DFT results

| formula | space group | system | method | result |
|---|---|---|---|---|
| Mg2Hf4CN | P-3m1, No. 164 | - | rev-vdW-DF2 | density of states within about 0.2 eV of the Fermi level 0.509 states/eV per atom |
| BaMgAg | P4/nmm, No. 129 | - | WC | density of states within about 0.2 eV of the Fermi level 0.782 states/eV per atom |
| ZrNbAlC | P63mc, No. 186 | - | r²SCAN-L | density of states within about 0.2 eV of the Fermi level 0.342 states/eV per atom |
| silver gallium oxide | I-42d, No. 122 | +2.4% uniaxial strain along [110], other dimensions held | PBEsol | density of states within about 0.2 eV of the Fermi level 0.265 states/eV per atom; energy relative to the unstrained cell 3.898 meV/atom; uniaxial stress, positive in tension 3.728 GPa |
| Ca2Au2AsSb | P3m1, No. 156 | - | PBEsol+D3 | density of states within about 0.2 eV of the Fermi level 0.055 states/eV per atom |
| Sn5C | P3m1, No. 156 | - | WC | density of states within about 0.2 eV of the Fermi level 0.277 states/eV per atom |
| CoNi2IrAl4 | Pmmm, No. 47 | - | vdW-DF-C09 | density of states within about 0.2 eV of the Fermi level 0.457 states/eV per atom |
| CaLiYIn | F-43m | - | LDA | density of states within about 0.2 eV of the Fermi level 0.665 states/eV per atom; mean Fermi velocity 3.458 10⁵ m/s |
| CuZn3 | I4/mmm | - | PBEsol | density of states within about 0.2 eV of the Fermi level 0.238 states/eV per atom; mean Fermi velocity 10.98 10⁵ m/s; Drude plasma energy (mean over directions) 8.949 eV; Drude plasma energy (in the basal plane) 9.089 eV; Drude plasma energy (along c) 8.663 eV; resistivity times mean free path, ρλ (mean over directions) 8.559 10⁻¹⁶ Ω m² |
| cubic trivanadium silicide | - | +0.8% uniaxial strain along [111] | AM05 | density of states within about 0.2 eV of the Fermi level 1.530 states/eV per atom; energy relative to the unstrained cell 0.235 meV/atom; uniaxial stress, positive in tension 1.127 GPa |
| V4C | I41/amd, No. 141 | - | r²SCAN | density of states within about 0.2 eV of the Fermi level 0.601 states/eV per atom |
| Ir2Ag3 | R-3m, No. 166 | - | LDA | density of states within about 0.2 eV of the Fermi level 0.915 states/eV per atom |
| PtNi3Ge2Si2 | Amm2, No. 38 | - | BLYP | density of states within about 0.2 eV of the Fermi level 0.298 states/eV per atom |
| Pt7Pd | Fm-3m, No. 225 | - | r²SCAN+SOC | density of states within about 0.2 eV of the Fermi level 1.520 states/eV per atom |
| Ti3Te5Se | R3, No. 146 | - | rMS-RPBEl | density of states within about 0.2 eV of the Fermi level 0.450 states/eV per atom |
| ordered MnIn0.5Ga0.5 | P4/mmm, No. 123 | - | PBEsol | density of states within about 0.2 eV of the Fermi level 0.453 states/eV per atom; mean Fermi velocity 4.143 10⁵ m/s; spin polarisation near the Fermi level -22.97 %; largest spin moment on one atom 2.549 μB |
| Nb2WB6 | R-3m, No. 166 | on the lattice of Mo2WB6 | rSCAN | density of states within about 0.2 eV of the Fermi level 0.377 states/eV per atom |
| IrPd | R-3m | - | PBEsol | density of states within about 0.2 eV of the Fermi level 1.319 states/eV per atom; mean Fermi velocity 4.488 10⁵ m/s; Drude plasma energy (mean over directions) 7.931 eV; Drude plasma energy (in the basal plane) 7.818 eV; Drude plasma energy (along c) 8.151 eV; resistivity times mean free path, ρλ (mean over directions) 4.562 10⁻¹⁶ Ω m² |
| HfPt7 | Fm-3m | - | SCAN | density of states within about 0.2 eV of the Fermi level 0.923 states/eV per atom |
| HfTa2W3 | P-3m1, No. 164 | - | r²SCAN+SOC | density of states within about 0.2 eV of the Fermi level 0.982 states/eV per atom |
| Ta3W5 | I-4m2, No. 119 | - | r²SCAN+SOC | density of states within about 0.2 eV of the Fermi level 0.454 states/eV per atom |
| Zr2W2C3 | Imm2, No. 44 | on the lattice of Ti2W2C3 | MS1 | density of states within about 0.2 eV of the Fermi level 0.355 states/eV per atom |
| Ti2WIn | P4/mmm, No. 123 | - | r²SCAN | density of states within about 0.2 eV of the Fermi level 0.588 states/eV per atom; mean Fermi velocity 3.618 10⁵ m/s |
| Hf2WRu | P4/mmm | - | OFR2 | density of states within about 0.2 eV of the Fermi level 0.768 states/eV per atom; mean Fermi velocity 5.403 10⁵ m/s |
| Ti6PdAs2 | P-62m, No. 189 | - | PBEsol | density of states within about 0.2 eV of the Fermi level 0.794 states/eV per atom; shear modulus (Hill average) 76.70 GPa; Young's modulus (Hill average) 196.5 GPa; elastic constant C11 255.3 GPa; elastic constant C12 108.8 GPa; elastic constant C13 104.9 GPa |
| infinite-layer CaCuO2 | - | +0.75% uniaxial strain along [110] | rMS-RPBEl | density of states within about 0.2 eV of the Fermi level 0.177 states/eV per atom; mean Fermi velocity 6.780 10⁵ m/s; energy relative to the unstrained cell 0.446 meV/atom; uniaxial stress, positive in tension 2.118 GPa |
| Ti2Mo2Pt | I4/mmm, No. 139 | - | PBEsol | density of states within about 0.2 eV of the Fermi level 0.562 states/eV per atom; shear modulus (Hill average) 91.27 GPa; Young's modulus (Hill average) 240.5 GPa; elastic constant C11 343.6 GPa; elastic constant C12 176.2 GPa; elastic constant C13 143.8 GPa |
| Zr4C2AsSe | P-6m2, No. 187 | - | BEEF-vdW | density of states within about 0.2 eV of the Fermi level 0.392 states/eV per atom |
| Ir2In3 | P-3m1 | - | r²SCAN | density of states within about 0.2 eV of the Fermi level 0.570 states/eV per atom |
| AgIrZn2 | I-4m2, No. 119 | on the lattice of MgIrZn2 | LDA | density of states within about 0.2 eV of the Fermi level 0.437 states/eV per atom; mean Fermi velocity 5.990 10⁵ m/s |
| Pb2TiNbO6 | P4/mmm | +1% biaxial strain in the (001) plane | HSE06 | density of states within about 0.2 eV of the Fermi level 0.209 states/eV per atom; energy relative to the unstrained cell 2.857 meV/atom; mean in-plane stress, positive in tension 3.609 GPa |
| AuSn2 | R-3m, No. 166 | +2.25% shear strain between [11-20] and [0001] | rSCAN | density of states within about 0.2 eV of the Fermi level 0.473 states/eV per atom; mean Fermi velocity 9.889 10⁵ m/s |